Relaxed structures from a DFT study of Pt on Rh's site at the 1/2⟨110⟩ edge dislocation in Rh (Fm-3m)

They can include metastable forms and reference structures, such as a clean host or a free molecule. Learned potentials proposed many of the starting structures, and made any amorphous part.

The defect in the dipole's cell (PtRh743), relaxed in PBEsol with the first 504 atoms held:
744
Lattice="41.6992 0 0 0.0692 26.1953 2.3156 0 0 9.2623" pbc="T T T"
Rh 36.153 1.019 0.745
Rh 14 1.176 0.719
Rh 38.925 1.153 0.724
Rh 0.006 1.285 0.7
Rh 11.214 1.309 0.691
Rh 2.791 1.379 0.671
Rh 5.601 1.407 0.656
Rh 8.422 1.389 0.664
Rh 22.491 7.32 0.716
Rh 25.157 7.276 0.715
Rh 27.825 7.275 0.715
Rh 30.493 7.317 0.715
Rh 19.832 7.403 0.717
Rh 33.156 7.396 0.716
Rh 17.188 7.516 0.725
Rh 35.806 7.503 0.72
Rh 38.43 7.634 0.739
Rh 27.861 0.737 0.801
Rh 30.628 0.792 0.788
Rh 33.389 0.894 0.767
Rh 14.578 7.658 0.751
Rh 12.017 7.824 0.811
Rh 41.007 7.792 0.788
Rh 1.848 7.905 0.868
Rh 4.384 7.889 0.949
Rh 9.481 7.899 0.9
Rh 6.939 7.875 0.963
Rh 7.033 3.547 1.344
Rh 12.718 3.399 1.441
Rh 1.308 3.503 1.411
Rh 9.903 3.521 1.391
Rh 4.162 3.551 1.354
Rh 23.738 2.932 1.529
Rh 26.478 2.904 1.532
Rh 29.216 2.93 1.529
Rh 20.998 3.008 1.517
Rh 31.953 3.004 1.519
Rh 18.252 3.119 1.499
Rh 34.696 3.109 1.502
Rh 37.447 3.234 1.481
Rh 15.493 3.253 1.474
Rh 40.213 3.371 1.452
Rh 29.138 9.481 1.477
Rh 31.776 9.541 1.483
Rh 34.407 9.638 1.492
Rh 37.022 9.764 1.509
Rh 13.395 9.936 1.548
Rh 39.62 9.91 1.537
Rh 34.248 16.243 1.51
Rh 36.844 16.389 1.54
Rh 0.509 10.043 1.577
Rh 3.093 10.103 1.615
Rh 5.663 10.103 1.632
Rh 8.229 10.099 1.623
Rh 10.809 10.058 1.59
Rh 39.457 16.518 1.558
Rh 0.388 16.619 1.567
Rh 3.026 16.684 1.574
Rh 5.665 16.708 1.577
Rh 8.304 16.691 1.575
Rh 5.607 5.671 1.94
Rh 2.731 5.662 2.002
Rh 8.459 5.662 1.965
Rh 11.401 5.601 2.108
Rh 16.992 5.339 2.244
Rh 35.967 5.327 2.25
Rh 14.24 5.472 2.208
Rh 38.702 5.452 2.223
Rh 41.498 5.583 2.156
Rh 30.432 11.698 2.241
Rh 7.062 25.436 2.25
Rh 22.426 5.138 2.272
Rh 25.132 5.09 2.277
Rh 27.836 5.09 2.277
Rh 30.541 5.136 2.273
Rh 19.714 5.225 2.262
Rh 33.25 5.219 2.264
Rh 33.052 11.78 2.257
Rh 35.662 11.901 2.276
Rh 38.263 12.043 2.299
Rh 12.157 12.201 2.336
Rh 40.862 12.181 2.328
Rh 32.866 18.359 2.256
Rh 35.438 18.519 2.309
Rh 38.056 18.652 2.33
Rh 1.667 18.846 2.336
Rh 40.704 18.763 2.335
Rh 4.334 18.893 2.336
Rh 7.002 18.897 2.336
Rh 9.669 18.858 2.336
Rh 34.92 25 2.33
Rh 37.693 25.135 2.309
Rh 12.598 25.284 2.283
Rh 40.458 25.262 2.287
Rh 1.52 25.368 2.266
Rh 4.286 25.429 2.251
Rh 9.834 25.385 2.261
Rh 1.765 12.274 2.36
Rh 4.365 12.309 2.383
Rh 6.959 12.308 2.386
Rh 9.555 12.281 2.368
Rh 32.139 24.871 2.355
Rh 15.391 1.105 3.046
Rh 37.538 1.086 3.05
Rh 12.607 1.247 3.021
Rh 40.314 1.221 3.028
Rh 1.398 1.339 3
Rh 4.191 1.401 2.976
Rh 7.014 1.404 2.972
Rh 9.82 1.358 2.991
Rh 23.824 7.293 3.031
Rh 26.491 7.27 3.03
Rh 29.16 7.291 3.031
Rh 21.16 7.357 3.032
Rh 31.826 7.352 3.031
Rh 34.484 7.447 3.033
Rh 18.507 7.456 3.035
Rh 15.878 7.583 3.05
Rh 37.122 7.566 3.042
Rh 31.704 13.924 3.019
Rh 34.305 14.039 3.05
Rh 29.246 0.758 3.112
Rh 32.009 0.839 3.093
Rh 34.77 0.955 3.071
Rh 13.291 7.742 3.093
Rh 39.725 7.71 3.074
Rh 0.58 7.864 3.14
Rh 36.904 14.182 3.078
Rh 39.507 14.319 3.099
Rh 0.423 14.427 3.116
Rh 10.9 14.44 3.12
Rh 3.044 14.491 3.131
Rh 5.663 14.512 3.139
Rh 8.281 14.496 3.134
Rh 36.52 20.767 3.131
Rh 39.245 20.887 3.111
Rh 0.26 20.987 3.099
Rh 2.967 21.057 3.092
Rh 5.671 21.086 3.089
Rh 8.376 21.067 3.091
Rh 3.115 7.908 3.229
Rh 10.748 7.88 3.169
Rh 33.753 20.635 3.176
Rh 5.66 7.875 3.282
Rh 8.213 7.888 3.255
Rh 2.727 3.541 3.696
Rh 5.598 3.55 3.658
Rh 8.47 3.543 3.677
Rh 11.318 3.47 3.736
Rh 25.108 2.911 3.847
Rh 27.847 2.91 3.847
Rh 22.369 2.965 3.84
Rh 30.584 2.962 3.841
Rh 19.627 3.06 3.824
Rh 33.324 3.054 3.827
Rh 16.875 3.184 3.803
Rh 36.07 3.17 3.808
Rh 14.108 3.325 3.774
Rh 38.828 3.302 3.783
Rh 41.604 3.441 3.75
Rh 27.818 9.467 3.79
Rh 30.457 9.506 3.795
Rh 33.093 9.586 3.803
Rh 35.717 9.698 3.815
Rh 38.323 9.835 3.837
Rh 14.689 9.859 3.846
Rh 32.954 16.171 3.806
Rh 35.545 16.317 3.842
Rh 1.567 23.199 3.843
Rh 9.782 23.215 3.841
Rh 4.304 23.256 3.836
Rh 7.043 23.263 3.835
Rh 12.102 10.006 3.884
Rh 40.914 9.983 3.872
Rh 1.802 10.084 3.913
Rh 4.38 10.106 3.942
Rh 6.945 10.101 3.946
Rh 9.517 10.087 3.924
Rh 38.149 16.457 3.866
Rh 40.77 16.573 3.879
Rh 1.706 16.656 3.886
Rh 4.346 16.701 3.892
Rh 6.985 16.704 3.892
Rh 9.623 16.667 3.887
Rh 32.239 22.713 3.938
Rh 35.018 22.852 3.903
Rh 37.778 22.985 3.877
Rh 40.526 23.104 3.858
Rh 9.921 5.642 4.338
Rh 4.181 5.672 4.271
Rh 7.027 5.668 4.258
Rh 1.252 5.631 4.398
Rh 15.623 5.404 4.545
Rh 12.839 5.542 4.488
Rh 40.089 5.519 4.515
Rh 23.779 5.109 4.591
Rh 26.484 5.084 4.593
Rh 29.188 5.107 4.591
Rh 21.071 5.178 4.583
Rh 31.895 5.173 4.585
Rh 18.355 5.279 4.57
Rh 34.607 5.27 4.573
Rh 37.33 5.388 4.554
Rh 31.743 11.733 4.564
Rh 34.359 11.836 4.581
Rh 36.964 11.971 4.602
Rh 39.562 12.115 4.629
Rh 34.145 18.441 4.602
Rh 36.742 18.589 4.638
Rh 39.378 18.711 4.65
Rh 36.308 25.068 4.635
Rh 39.076 25.2 4.614
Rh 0.14 25.319 4.592
Rh 11.216 25.34 4.587
Rh 2.901 25.405 4.573
Rh 5.673 25.44 4.565
Rh 8.449 25.417 4.569
Rh 0.464 12.235 4.659
Rh 10.856 12.248 4.668
Rh 3.066 12.298 4.689
Rh 5.662 12.311 4.703
Rh 8.256 12.3 4.695
Rh 0.334 18.808 4.651
Rh 3 18.874 4.652
Rh 5.669 18.9 4.652
Rh 8.336 18.883 4.652
Rh 30.748 24.82 4.686
Rh 33.53 24.933 4.658
Rh 0.006 1.285 5.331
Rh 11.214 1.309 5.322
Rh 2.791 1.379 5.302
Rh 5.601 1.407 5.287
Rh 8.422 1.389 5.295
Rh 22.491 7.32 5.347
Rh 25.157 7.276 5.346
Rh 27.825 7.275 5.346
Rh 30.493 7.317 5.347
Rh 19.832 7.403 5.348
Rh 33.156 7.396 5.347
Rh 27.861 0.737 5.432
Rh 30.628 0.792 5.419
Rh 33.389 0.894 5.398
Rh 36.153 1.019 5.376
Rh 14 1.176 5.35
Rh 38.925 1.153 5.355
Rh 17.188 7.516 5.356
Rh 35.806 7.503 5.351
Rh 38.43 7.634 5.37
Rh 14.578 7.658 5.382
Rh 12.017 7.824 5.443
Rh 41.007 7.792 5.419
Rh 33.005 13.975 5.351
Rh 35.604 14.11 5.38
Rh 38.204 14.253 5.405
Rh 40.813 14.378 5.423
Rh 1.733 14.465 5.44
Rh 9.59 14.474 5.443
Rh 37.885 20.829 5.435
Rh 40.603 20.94 5.42
Rh 1.614 21.026 5.41
Rh 9.729 21.04 5.409
Rh 4.32 21.077 5.406
Rh 7.023 21.083 5.405
Rh 1.848 7.905 5.5
Rh 9.481 7.899 5.531
Rh 4.354 14.506 5.452
Rh 6.972 14.509 5.454
Rh 32.336 20.574 5.542
Rh 35.145 20.702 5.464
Rh 4.384 7.889 5.58
Rh 6.939 7.875 5.594
Rh 1.308 3.503 6.042
Rh 7.033 3.547 5.975
Rh 9.903 3.521 6.022
Rh 4.162 3.551 5.985
Rh 20.998 3.008 6.148
Rh 18.252 3.119 6.13
Rh 34.696 3.109 6.133
Rh 37.447 3.234 6.112
Rh 15.493 3.252 6.105
Rh 12.718 3.399 6.072
Rh 40.213 3.371 6.083
Rh 29.138 9.481 6.108
Rh 31.776 9.541 6.114
Rh 34.407 9.638 6.123
Rh 37.022 9.764 6.14
Rh 34.248 16.243 6.141
Rh 5.673 23.266 6.15
Rh 23.738 2.932 6.16
Rh 26.478 2.904 6.163
Rh 29.216 2.93 6.161
Rh 31.953 3.004 6.15
Rh 13.395 9.936 6.179
Rh 39.62 9.91 6.169
Rh 0.509 10.043 6.208
Rh 3.093 10.103 6.246
Rh 10.809 10.058 6.221
Rh 36.844 16.389 6.171
Rh 39.457 16.518 6.189
Rh 0.388 16.619 6.198
Rh 3.026 16.684 6.205
Rh 5.665 16.708 6.208
Rh 8.304 16.691 6.206
Rh 33.633 22.782 6.235
Rh 36.4 22.92 6.205
Rh 39.153 23.047 6.183
Rh 0.198 23.155 6.166
Rh 2.935 23.233 6.154
Rh 8.413 23.245 6.153
Rh 11.152 23.174 6.163
Rh 5.663 10.103 6.263
Rh 8.229 10.099 6.254
Rh 2.731 5.662 6.633
Rh 5.607 5.671 6.571
Rh 8.459 5.662 6.597
Rh 11.401 5.601 6.739
Rh 14.24 5.472 6.839
Rh 41.498 5.583 6.787
Rh 22.426 5.138 6.903
Rh 25.132 5.09 6.908
Rh 27.836 5.09 6.908
Rh 30.541 5.136 6.904
Rh 19.714 5.225 6.893
Rh 33.25 5.219 6.895
Rh 16.992 5.339 6.875
Rh 35.967 5.327 6.881
Rh 38.702 5.452 6.854
Rh 30.432 11.698 6.872
Rh 33.052 11.78 6.888
Rh 35.662 11.901 6.907
Rh 38.263 12.043 6.93
Rh 32.866 18.359 6.887
Rh 35.438 18.519 6.94
Rh 37.693 25.135 6.94
Rh 12.598 25.284 6.914
Rh 40.458 25.262 6.919
Rh 1.52 25.368 6.897
Rh 4.286 25.429 6.883
Rh 7.062 25.436 6.881
Rh 9.834 25.385 6.892
Rh 12.157 12.201 6.967
Rh 40.862 12.181 6.959
Rh 1.765 12.274 6.991
Rh 4.365 12.309 7.014
Rh 6.959 12.308 7.017
Rh 9.555 12.281 6.999
Rh 38.056 18.652 6.961
Rh 1.667 18.846 6.967
Rh 40.704 18.763 6.967
Rh 4.334 18.893 6.967
Rh 7.002 18.897 6.967
Rh 9.669 18.858 6.967
Rh 32.139 24.871 6.986
Rh 34.92 25 6.961
Rh 1.398 1.339 7.631
Rh 4.191 1.401 7.607
Rh 7.014 1.404 7.603
Rh 9.82 1.358 7.622
Rh 31.704 13.924 7.65
Rh 29.246 0.758 7.742
Rh 32.009 0.839 7.724
Rh 34.77 0.955 7.702
Rh 15.391 1.105 7.677
Rh 37.538 1.086 7.681
Rh 12.607 1.247 7.652
Rh 40.314 1.221 7.659
Rh 23.824 7.293 7.662
Rh 26.491 7.27 7.661
Rh 29.16 7.291 7.662
Rh 21.16 7.357 7.663
Rh 31.826 7.352 7.662
Rh 34.484 7.447 7.663
Rh 18.507 7.456 7.666
Rh 15.878 7.583 7.681
Rh 37.122 7.566 7.673
Rh 13.291 7.742 7.723
Rh 39.725 7.71 7.705
Rh 34.305 14.039 7.682
Rh 36.904 14.182 7.709
Rh 39.507 14.319 7.73
Rh 0.423 14.427 7.747
Rh 39.245 20.887 7.742
Rh 0.26 20.987 7.73
Rh 2.967 21.057 7.723
Rh 5.671 21.086 7.721
Rh 8.376 21.067 7.722
Rh 0.58 7.864 7.771
Rh 10.748 7.88 7.8
Rh 10.9 14.44 7.751
Rh 3.044 14.491 7.762
Rh 5.663 14.512 7.77
Rh 8.281 14.496 7.765
Rh 33.753 20.635 7.808
Rh 36.52 20.767 7.763
Rh 3.115 7.909 7.86
Rh 5.66 7.875 7.913
Rh 8.213 7.888 7.885
Rh 2.727 3.541 8.327
Rh 5.598 3.55 8.288
Rh 8.47 3.543 8.308
Rh 16.874 3.183 8.434
Rh 36.07 3.17 8.439
Rh 14.108 3.325 8.405
Rh 38.828 3.302 8.414
Rh 41.604 3.441 8.381
Rh 11.318 3.469 8.366
Rh 27.818 9.467 8.421
Rh 30.457 9.506 8.426
Rh 33.093 9.586 8.434
Rh 35.717 9.698 8.446
Rh 32.954 16.171 8.437
Rh 25.108 2.911 8.478
Rh 27.847 2.91 8.478
Rh 22.369 2.965 8.471
Rh 30.584 2.962 8.472
Rh 19.627 3.06 8.455
Rh 33.324 3.054 8.457
Rh 38.323 9.835 8.468
Rh 14.689 9.859 8.477
Rh 12.102 10.006 8.515
Rh 40.914 9.983 8.503
Rh 1.802 10.084 8.544
Rh 35.545 16.317 8.473
Rh 38.149 16.457 8.497
Rh 40.77 16.573 8.51
Rh 1.706 16.656 8.517
Rh 4.346 16.701 8.523
Rh 6.985 16.704 8.523
Rh 9.623 16.667 8.518
Rh 35.018 22.852 8.534
Rh 37.778 22.985 8.508
Rh 40.526 23.104 8.489
Rh 1.567 23.199 8.474
Rh 9.782 23.215 8.472
Rh 4.304 23.256 8.467
Rh 7.043 23.263 8.466
Rh 4.38 10.106 8.573
Rh 6.945 10.101 8.577
Rh 9.517 10.087 8.555
Rh 32.239 22.713 8.569
Rh 4.181 5.672 8.902
Rh 7.027 5.668 8.889
Rh 1.251 5.631 9.029
Rh 9.921 5.642 8.969
Rh 12.839 5.542 9.119
Rh 40.089 5.519 9.145
Rh 23.779 5.109 9.221
Rh 26.484 5.084 9.224
Rh 29.188 5.107 9.222
Rh 21.071 5.178 9.214
Rh 31.895 5.173 9.216
Rh 18.355 5.279 9.201
Rh 34.607 5.27 9.204
Rh 15.623 5.404 9.176
Rh 37.33 5.388 9.185
Rh 31.743 11.733 9.195
Rh 34.359 11.836 9.212
Rh 36.964 11.971 9.233
Rh 34.145 18.441 9.233
Rh 39.076 25.2 9.245
Rh 0.14 25.319 9.223
Rh 11.216 25.34 9.218
Rh 2.901 25.405 9.204
Rh 5.673 25.44 9.196
Rh 8.449 25.417 9.2
Rh 39.562 12.115 9.259
Rh 0.464 12.235 9.29
Rh 10.856 12.248 9.299
Rh 3.066 12.298 9.32
Rh 5.662 12.311 9.334
Rh 8.256 12.3 9.326
Rh 36.742 18.589 9.269
Rh 39.378 18.711 9.28
Rh 0.334 18.808 9.282
Rh 3 18.874 9.282
Rh 5.669 18.9 9.283
Rh 8.336 18.883 9.282
Rh 30.748 24.82 9.317
Rh 33.53 24.933 9.288
Rh 36.308 25.068 9.266
Rh 33.005 13.975 9.982
Rh 35.604 14.11 10.011
Rh 38.204 14.253 10.035
Rh 1.614 21.026 10.041
Rh 9.729 21.04 10.04
Rh 4.32 21.078 10.036
Rh 7.023 21.083 10.036
Rh 40.813 14.378 10.054
Rh 1.733 14.465 10.071
Rh 4.354 14.506 10.083
Rh 6.972 14.509 10.085
Rh 9.59 14.474 10.074
Rh 35.145 20.702 10.095
Rh 37.885 20.829 10.066
Rh 40.603 20.94 10.051
Rh 32.336 20.574 10.173
Rh 36.4 22.92 10.836
Rh 39.153 23.047 10.813
Rh 0.198 23.155 10.796
Rh 2.935 23.233 10.785
Rh 8.413 23.245 10.784
Rh 11.152 23.174 10.794
Rh 5.673 23.266 10.781
Rh 33.633 22.782 10.866
Rh 16.778 1.036 0.743
Rh 25.085 0.739 0.8
Rh 22.314 0.797 0.786
Rh 19.549 0.902 0.765
Rh 23.944 16.069 1.432
Rh 26.512 16.065 1.42
Rh 29.08 16.065 1.433
Rh 21.224 9.546 1.485
Rh 23.86 9.483 1.478
Rh 26.499 9.462 1.474
Rh 18.597 9.649 1.496
Rh 15.987 9.782 1.516
Rh 21.361 16.111 1.476
Rh 31.662 16.115 1.469
Rh 18.776 16.253 1.507
Rh 16.181 16.405 1.538
Rh 13.568 16.535 1.556
Rh 10.94 16.633 1.567
Rh 25.241 18.29 2.095
Rh 27.793 18.284 2.097
Rh 22.576 11.702 2.241
Rh 25.195 11.662 2.23
Rh 27.813 11.661 2.23
Rh 22.704 18.269 2.181
Rh 30.33 18.261 2.171
Rh 19.958 11.787 2.259
Rh 17.351 11.915 2.279
Rh 14.754 12.065 2.305
Rh 20.155 18.369 2.261
Rh 17.589 18.532 2.304
Rh 14.974 18.669 2.327
Rh 12.329 18.78 2.333
Rh 18.143 25.015 2.329
Rh 15.366 25.154 2.305
Rh 23.722 24.789 2.383
Rh 26.539 24.764 2.394
Rh 29.353 24.784 2.383
Rh 20.93 24.879 2.355
Rh 21.313 13.931 3.018
Rh 23.914 13.872 2.991
Rh 26.508 13.858 2.98
Rh 29.103 13.868 2.99
Rh 26.473 0.731 3.117
Rh 20.932 0.844 3.091
Rh 23.698 0.76 3.111
Rh 18.165 0.966 3.069
Rh 18.713 14.049 3.05
Rh 16.117 14.199 3.079
Rh 13.514 14.338 3.101
Rh 16.524 20.784 3.132
Rh 13.797 20.905 3.11
Rh 11.083 21.004 3.097
Rh 19.295 20.65 3.183
Rh 22.197 20.542 3.317
Rh 30.873 20.53 3.305
Rh 25.109 20.502 3.418
Rh 27.955 20.498 3.416
Rh 25.23 16.066 3.738
Rh 27.794 16.063 3.739
Rh 22.541 9.51 3.796
Rh 25.179 9.467 3.791
Rh 19.909 9.593 3.805
Rh 17.29 9.712 3.82
Rh 22.656 16.084 3.766
Rh 30.369 16.079 3.765
Rh 20.069 16.179 3.805
Rh 17.48 16.33 3.839
Rh 14.877 16.474 3.864
Rh 12.256 16.589 3.878
Rh 20.823 22.721 3.939
Rh 18.035 22.867 3.903
Rh 15.273 23.004 3.876
Rh 12.523 23.124 3.855
Rh 23.664 22.633 3.996
Rh 26.537 22.621 4.023
Rh 29.409 22.625 3.993
Rh 23.967 18.274 4.442
Rh 26.516 18.295 4.4
Rh 29.063 18.264 4.444
Rh 23.886 11.677 4.55
Rh 26.504 11.657 4.544
Rh 29.122 11.674 4.55
Rh 21.432 18.303 4.523
Rh 31.596 18.293 4.532
Rh 21.267 11.74 4.564
Rh 18.653 11.847 4.583
Rh 16.052 11.988 4.606
Rh 13.456 12.138 4.636
Rh 18.883 18.45 4.594
Rh 16.288 18.604 4.633
Rh 13.655 18.728 4.647
Rh 16.754 25.085 4.632
Rh 13.981 25.222 4.61
Rh 11.001 18.823 4.65
Rh 22.324 24.826 4.685
Rh 25.127 24.77 4.707
Rh 27.951 24.767 4.706
Rh 19.537 24.943 4.656
Rh 22.614 13.894 5.319
Rh 25.212 13.861 5.298
Rh 27.805 13.859 5.298
Rh 30.403 13.889 5.319
Rh 20.012 13.982 5.35
Rh 25.085 0.739 5.431
Rh 22.314 0.796 5.418
Rh 19.549 0.902 5.396
Rh 16.779 1.034 5.373
Rh 17.415 14.123 5.38
Rh 14.817 14.271 5.406
Rh 12.208 14.394 5.426
Rh 15.159 20.847 5.434
Rh 12.439 20.958 5.418
Rh 17.903 20.716 5.466
Rh 20.727 20.586 5.551
Rh 23.675 20.516 5.698
Rh 26.533 20.5 5.741
Rh 29.398 20.504 5.695
Rh 21.224 9.546 6.116
Rh 23.86 9.483 6.109
Rh 26.499 9.461 6.105
Rh 18.596 9.649 6.127
Rh 15.987 9.782 6.147
Rh 21.363 16.122 6.098
Rh 23.946 16.071 6.063
Rh 26.513 16.066 6.051
Rh 29.08 16.065 6.064
Rh 31.662 16.115 6.1
Rh 18.774 16.251 6.137
Rh 16.18 16.404 6.169
Rh 13.569 16.535 6.187
Rh 10.94 16.633 6.198
Rh 19.425 22.792 6.234
Rh 16.653 22.936 6.203
Rh 13.896 23.067 6.18
Rh 25.103 22.625 6.332
Rh 27.974 22.619 6.331
Rh 22.235 22.663 6.281
Rh 30.833 22.655 6.278
Rh 25.242 18.291 6.725
Rh 27.794 18.284 6.728
Rh 22.704 18.28 6.783
Rh 30.33 18.261 6.803
Rh 22.576 11.701 6.872
Rh 25.195 11.663 6.861
Rh 27.813 11.661 6.861
Rh 19.959 11.786 6.889
Rh 17.352 11.916 6.91
Rh 14.754 12.064 6.936
Rh 20.155 18.364 6.865
Rh 17.59 18.531 6.933
Rh 15.366 25.154 6.936
Rh 14.975 18.669 6.957
Rh 12.329 18.779 6.965
Rh 23.722 24.789 7.014
Rh 26.54 24.764 7.025
Rh 29.353 24.784 7.014
Rh 20.93 24.879 6.985
Rh 18.144 25.013 6.959
Rh 21.313 13.927 7.649
Rh 23.913 13.873 7.621
Rh 26.509 13.856 7.61
Rh 29.103 13.868 7.622
Rh 26.474 0.731 7.749
Rh 20.932 0.845 7.723
Rh 23.698 0.761 7.742
Rh 18.165 0.967 7.7
Rh 18.713 14.047 7.681
Rh 16.116 14.199 7.71
Rh 13.514 14.338 7.732
Rh 13.797 20.905 7.74
Rh 11.083 21.004 7.728
Rh 19.298 20.645 7.811
Rh 16.525 20.784 7.763
Rh 30.873 20.53 7.937
Rh 22.204 20.563 7.939
Rh 25.11 20.504 8.049
Rh 27.957 20.498 8.047
Rh 22.541 9.509 8.427
Rh 25.179 9.467 8.422
Rh 19.908 9.593 8.436
Rh 22.659 16.076 8.39
Rh 25.233 16.064 8.369
Rh 27.796 16.063 8.37
Rh 30.37 16.079 8.396
Rh 20.062 16.16 8.43
Rh 17.289 9.712 8.451
Rh 17.478 16.329 8.47
Rh 14.876 16.473 8.495
Rh 12.256 16.589 8.509
Rh 18.036 22.865 8.533
Rh 15.273 23.004 8.506
Rh 12.523 23.124 8.486
Rh 23.671 22.636 8.629
Rh 29.409 22.625 8.624
Rh 20.82 22.725 8.569
Rh 26.538 22.621 8.655
Rh 26.521 18.294 9.032
Rh 23.987 18.271 9.068
Rh 29.066 18.264 9.075
Rh 21.267 11.738 9.196
Rh 23.886 11.676 9.181
Rh 26.504 11.657 9.175
Rh 29.122 11.674 9.181
Rh 18.653 11.845 9.214
Rh 16.052 11.988 9.238
Pt 21.435 18.323 9.156
Rh 31.598 18.293 9.164
Rh 18.864 18.447 9.229
Rh 13.981 25.222 9.241
Rh 13.456 12.138 9.267
Rh 16.286 18.604 9.264
Rh 13.654 18.728 9.278
Rh 10.999 18.823 9.281
Rh 22.324 24.826 9.316
Rh 25.128 24.771 9.338
Rh 27.951 24.767 9.338
Rh 19.536 24.944 9.288
Rh 16.754 25.084 9.263
Rh 22.614 13.892 9.95
Rh 25.212 13.86 9.929
Rh 27.805 13.859 9.929
Rh 30.403 13.889 9.95
Rh 20.012 13.98 9.982
Rh 17.415 14.123 10.012
Rh 14.817 14.272 10.038
Rh 12.439 20.958 10.049
Rh 12.208 14.394 10.057
Rh 17.903 20.718 10.098
Rh 15.157 20.847 10.065
Rh 20.712 20.61 10.19
Rh 23.673 20.511 10.333
Rh 29.397 20.504 10.327
Rh 26.532 20.499 10.372
Rh 16.652 22.937 10.835
Rh 13.897 23.067 10.811
Rh 22.238 22.664 10.912
Rh 30.833 22.655 10.909
Rh 19.423 22.796 10.867
Rh 25.101 22.624 10.964
Rh 27.973 22.619 10.963
